DFT results

| formula | symmetry | theory | calculated band gap with spin-orbit coupling [eV] |
|---|---|---|---|
| MnCr2GeTe6 | R3 | r2SCAN+rVV10 | 0.00 |
| TiSnSe4 | C2/m, No. 12 | HSE06 | 0.00 |
| Ba2IrPtAl4 | Amm2, No. 38 | r2SCAN | 0.00 |
| Pt3SnBi2 | Cmcm, No. 63 | r2SCAN | 0.00 |
| YbPb2P2 | R-3m | HSE06 | 0.00 |
| Ba3Ir2Ga4 | C2/m, No. 12 | r2SCAN | 0.00 |
| LiSr2Pt4Ge3 | P-4m2 | r2SCAN | 0.00 |
| Cu3AuZn6 | P2_1/m, No. 11 | r2SCAN | 0.00 |
| KPb(CO3)2 | C2/c, No. 15 | HSE06 | 0.00 |
| La4CoSn | C2/m, No. 12 | r2SCAN | 0.00 |
| Ta2NbPt3 | Pmma, No. 51 | r2SCAN | 0.00 |
| Li4RhIrGa2 | P-4m2, No. 115 | r2SCAN | 0.00 |
| Li4TlInBi2 | P4/mmm, No. 123 | HSE06 | 0.00 |
| RuTa4S8 | P6_3/mmc, No. 194 | HSE06 | 0.00 |
| PtZnIn | F-43m, No. 216 | r2SCAN | 0.00 |
| La8GeBi3Te4 | R-3m, No. 166 | r2SCAN+rVV10 | 0.00 |
| SrAu3Si | I4mm, No. 107 | r2SCAN | 0.00 |
| Ta5Zn | P4/mmm | r2SCAN | 0.00 |
| Ca5Au4In | P4/mmm, No. 123 | r2SCAN | 0.00 |
| PdPtZn4 | C2/m, No. 12 | r2SCAN | 0.00 |
| IrPt2Ge4 | C2/m, No. 12 | r2SCAN | 0.00 |
| Ba4ZnIr3O12 | R-3m | r2SCAN | 0.00 |
| Rb2AgHg | P21/m | r2SCAN | 0.00 |
| U4As3N4 | Amm2 | r2SCAN | 0.00 |